1. Os (P6_3/mmc), magnesium impurity atoms dissolved: RPBE on r2SCAN geometries (remark: the same calculation in r2SCAN missed its lab check on differences between solutes) activation energy for vacancy-mediated diffusion at equilibrium, referenced to the most stable site 5.68 eV
2. Hf (P6_3/mmc), silver impurity atoms dissolved: r2SCAN meta-GGA (remark: this method missed its lab check on differences between solutes) activation energy for vacancy-mediated diffusion at equilibrium, referenced to the most stable site 3.38 eV
3. Ir (Fm-3m), calcium impurity atoms dissolved: PBEsol on r2SCAN geometries (remark: the same calculation in r2SCAN missed its lab check on differences between solutes) activation energy for vacancy-mediated diffusion at equilibrium, referenced to the most stable site 4.17 eV
4. Zr (P63/mmc), dissolved Cr: PBEsol on r2SCAN geometries (remark: the same calculation in r2SCAN missed its lab check on differences between solutes) activation energy for vacancy-mediated diffusion at equilibrium, referenced to the most stable site 2.97 eV
5. Mo (Im-3m), osmium impurity atoms dissolved: RPBE on r2SCAN geometries (remark: the same calculation in r2SCAN missed its lab check on differences between solutes) activation energy for vacancy-mediated diffusion at equilibrium, referenced to the most stable site 3.61 eV